Calculated properties

With RPBE//rev-vdW-DF2, we obtain for the reaction CH3C(CH2)C(CH3)CH2O* → dmbd* + O* on Ru(10-15) (dmbd: 2,3-dimethylbutadiene) an activation barrier relative to the adsorbed reactant of 0.88 eV.

With rev-vdW-DF2, we obtain for the reaction HMe-amd* → Me-amd* + H* on Si-terminated IrSi(011) (axes b < a < c) (HMe-amd: N,N'-dimethylacetamidine, Me-amd: N,N'-dimethylacetamidinate) (remark: this method missed its lab check) an activation barrier relative to the adsorbed reactant of 0.74 eV and an E$_{TS}$ − E(gas-phase reactant) of -1.48 eV.

Calculations on the reaction SiHCH2CHCH2* → CH2CHCH2* + SiH* on Si-terminated CoSi2(111) with r²SCAN+rVV10//rev-vdW-DF2 (remark: the same calculation in rev-vdW-DF2 missed its lab check) yield an activation barrier relative to the adsorbed reactant of 0.88 eV.

With r²SCAN+rVV10//rev-vdW-DF2, we obtain for the bond scission of adsorbed CH$_{3}$C(C)CH$_{3}$ that gives CH$_{3}$C(C)CH$_{2}$* and H* on molybdenum (110) (remark: the same calculation in rev-vdW-DF2 missed its lab check) an activation barrier relative to the adsorbed reactant of 0.37 eV.

With r²SCAN+rVV10//rev-vdW-DF2, we obtain for the surface reaction SiCl$_{3}$* → SiCl$_{2}$* + Cl* on the Ni-terminated δ-Ni$_{2}$Si(100) surface (axes b < a < c) (remark: the same calculation in rev-vdW-DF2 missed its lab check) an activation barrier relative to the adsorbed reactant of 0.11 eV.

With optB88-vdW//rev-vdW-DF2, we obtain for CCHCHCO* dissociation to CCHCHC* + O* on O/Rh(111) with an initial coverage of 6.0 O atoms/nm² (in-plane cell area 1.01 nm²) (remark: the same calculation in rev-vdW-DF2 missed its lab check on clean surfaces' barriers; the layer rearranges into a higher form than its reference, and a lower one may exist) an activation barrier relative to the adsorbed reactant of 2.25 eV, an E$_{a}$,rev (from separately adsorbed products) of 1.59 eV and a transition-state energy relative to that on the clean surface, both referenced to the gas phase of 1.42 eV.

Calculations on the reaction Al(C2H5)Br2* → AlBr2* + C2H5* on Al-terminated γ-TiAl(110) with optB88-vdW//rev-vdW-DF2 (remark: the same calculation in rev-vdW-DF2 missed its lab check) yield an activation barrier relative to the adsorbed reactant of 0.30 eV and an E$_{TS}$ − E(gas-phase reactant) of -1.58 eV.

Calculations on CH$_{2}$NH* dissociation to CH$_{2}$* + NH* on Si-terminated TiSi$_{2}$ (C54) (111) with RPBE//rev-vdW-DF2 yield an activation barrier relative to the adsorbed reactant of 1.25 eV and an E$_{TS}$ − E(gas-phase reactant) of 0.27 eV.

Calculations on the reaction cyclo[CH(Si)CHCHCHCH]* → (Cp)* + Si* on Si-terminated PtSi(011) (axes b < a < c) with rev-vdW-DF2 (remark: this method missed its lab check) yield an activation barrier relative to the adsorbed reactant of 0.72 eV.

Calculations on the bond scission of adsorbed CH$_{2}$N that gives CH$_{2}$* and N* on tungsten (110) with r²SCAN+rVV10//rev-vdW-DF2 (remark: the same calculation in rev-vdW-DF2 missed its lab check) yield an activation barrier relative to the adsorbed reactant of 0.87 eV.

Calculations on the reaction Cu(dmap)2* → Cu(dmap)* + dmap* on Cu(111) (dmap: 1-dimethylamino-2-propoxide) with r²SCAN+rVV10//rev-vdW-DF2 (remark: the same calculation in rev-vdW-DF2 missed its lab check; the saddle has no imaginary mode on a rigid slab) yield an activation barrier relative to the adsorbed reactant of 0.14 eV and an E$_{TS}$ − E(gas-phase reactant) of -2.50 eV.

Calculations on *CH$_{3}$NCH$_{2}$ → *CH$_{2}$NCH$_{2}$ + *H on the Hf/N-terminated HfN(100) facet with rev-vdW-DF2 (remark: this method missed its lab check; the program warned about an electronic state) yield an activation barrier relative to the adsorbed reactant of 0.55 eV and an E$_{TS}$ − E(gas-phase reactant) of -1.42 eV.

Calculations on bond scission in SiClF$_{2}$* yielding SiClF* + F* on hexagonal MoSi$_{2}$(10$\bar{1}$1) terminated by Si atoms with optB88-vdW//rev-vdW-DF2 (remark: the same calculation in rev-vdW-DF2 missed its lab check) yield an activation barrier relative to the adsorbed reactant of 0.08 eV.

Calculations on the reaction SiHI* → SiH* + I* on Co/Si-terminated CoSi(100) with RPBE//rev-vdW-DF2 (remark: a bond is so stretched that an adsorbate may be little more than its pieces) yield an activation barrier relative to the adsorbed reactant of 0.21 eV.

With RPBE//rev-vdW-DF2, we obtain for the dissociation of COOH* into CO* and OH* on Mo/N-terminated β-Mo$_{2}$N(001) an activation barrier relative to the adsorbed reactant of 0.12 eV.

With rev-vdW-DF2, we obtain for the reaction Ni(CH3C(CH2)CH3)(tmeda)Cl* → Ni(tmeda)Cl* + CH3C(CH2)CH3* on Al/Ni-terminated NiAl(110) (tmeda: tetramethylethylenediamine) (remark: this method missed its lab check; further bonds break past the saddle) an activation barrier relative to the adsorbed reactant of 0.63 eV.